DFT results

the reaction in which H2O2 in water oxidizes the germanium–silicon bond of the SiGe model cluster Ge(SiH3)2(OH)-SiH3 (stepwise oxidation mechanism, 3 additional explicit waters, etchant concentration 1 mol/L) was studied in ωB97M-V/SMD//B3LYP-D4 (remark: this method missed its lab check), where its reactant-complex free energy at 25 °C, referenced to the free reactants equals 19.4 kJ/mol, its ΔG for forming the first intermediate from the separated reactants at 25 °C, prior to bond cleavage equals 82.1 kJ/mol, its G(INT2) − G(separated reactants), bond intact, 25 °C equals 48.4 kJ/mol, its ΔG_rel(INT3) vs. separated reactants, bond broken with nothing in its place, 25 °C equals 45.2 kJ/mol, its Gibbs energy of the fourth transition state relative to the separated reactants (Ge-O forms and O-O breaks, 25 °C) equals 76.3 kJ/mol and its relative Gibbs energy of the post-reaction complex (25 °C, separated reactants as zero) equals -424.8 kJ/mol.
Within rev-vdW-DF2, the band of the C-H stretch of CH3 bonded to Mo and Si (the 2nd highest in wavenumber of 3 such; one mode per cell) at the reacting site before the step F* + SiMe3* → SiMe3F (earlier: SiMe3F dissociates at its bond to F) on Mo(110) (clean) (A_cell = 1.1 nm²) (remark: not checked against measurements) is found to have an infrared band strength per cell for out-of-plane polarisation of 0.9 km/mol.
Within DD-PBE0 on HSE06 geometries, Si-site Cu in beta-silicon carbide (3C polytype, charge -2, spin 1/2, about C1 symmetry, nucleus: C with 4 Si at 1.87 to 1.91 Å, 4.76 Å from the atom with the most spin, the higher in isotropic coupling's size of 2 such) is found to have an isotropic ¹³C hyperfine coupling constant of 9.39 MHz, a dipolar ¹³C hyperfine coupling constant T (A∥ = a_iso + 2T) of 1.91 MHz and a Voronoi spin population of the atom of 0.017 electrons.
the product complex of the gas-phase ligand exchange CoCl2 + Al(N(CH3)2)3 → Co(N(CH3)2)Cl + Al(N(CH3)2)2Cl (total spin 3/2) was studied in ωB97X-D3(BJ), where its d(Co–Cl) for the bond broken by the reaction equals 4.46 angstrom, its Mayer bond index of the Co-Cl bond that the reaction cleaves equals 0.00, its d(Al–N) for the bond broken by the reaction equals 1.94 angstrom, its Mayer bond index of the Al-N bond that the reaction cleaves equals 0.62, its Co-N bond distance (bond that forms during the reaction) equals 2.00 angstrom and its bond order (Mayer) of the Co–N bond formed on going from reactants to products equals 0.58.
The reaction O-H* + (O)2Zr(C5H5)(NMe2)* → (O)3Zr(C5H5)* + HNMe2 (later ligand exchange; following O-H* + ZrCp(NMe2)3 → O-Zr(C5H5)(NMe2)2* + HNMe2 and then O-H* + O-Zr(C5H5)(NMe2)2* → (O)2Zr(C5H5)(NMe2)* + HNMe2; the grafted Zr is bonded to three O of the surface) on hydroxylated α-Al2O3(0001) surface bearing 15.3 bridging OH per nm² (lateral cell size 1.37 nm²) was studied in r2SCAN+rVV10 (remark: the proton has already passed before the step; the saddle may be that of another motion; the starting fragment isn't quite the equation's), where its TS bond length of the scissile Zr-N bond equals 3.73 angstrom.
Within harmonic transition-state theory on optB88-vdW//rev-vdW-DF2, SiH3Cl* → SiH2Cl* + H* on I-precovered, Si-terminated TaSi2(10-12) (6.5 I/nm²) (lateral cell area: 1.53 nm²) (remark: the same calculation in rev-vdW-DF2 missed its lab check on clean surfaces' barriers; the surface itself rearranges; an adsorbed state may be short-lived; the barrier may be far too high, as the path may not begin at the reactant's lowest pose; the layer rearranges into a higher form than its reference, and a lower one may exist; the search may have missed a lower arrangement of the layer; getting through the layer probably has a higher barrier) is found to have a log₁₀ of the forward rate constant k_f (s⁻¹) at 200 °C of -2.1, a log₁₀ of the forward rate constant k_f (s⁻¹) at 300 °C of 0.1, a log₁₀ of the forward rate constant k_f (s⁻¹) at 400 °C of 1.7 and a log₁₀(k_−1/s⁻¹), reverse step, per site with θ = 1 for each reacting adsorbate, T = 300 °C of 11.0.
One Kr atom in Zr2Al2O7 (amorphous) (deepest energy well in a single cell, centered 2.4 Å from the closest atom of the undisturbed matrix, with a closest contact of 2.73 Å between Kr and O) was studied in r2SCAN+rVV10 (remark: not checked against measurements; a learned potential made the glass; bonds of the glass change), where its energy of solution from the gas phase (negative if energetically favourable) equals 1.67 eV and its zero-point correction to the dissolution energy equals 0.03 eV.
the product complex of the gas-phase ligand exchange AlH2Cl + SiH4 → AlH3 + SiH3Cl (singlet) was studied in ωB97X-D3(BJ), where its d(Al–Cl) for the bond broken by the reaction equals 2.51 angstrom, its Mayer bond index of the Al-Cl bond that the reaction cleaves equals 0.34, its d(Si–H) for the bond broken by the reaction equals 2.82 angstrom, its Mayer bond index of the Si-H bond that the reaction cleaves equals 0.05, its Al-H bond distance (bond that forms during the reaction) equals 1.60 angstrom and its bond order (Mayer) of the Al–H bond formed on going from reactants to products equals 0.90.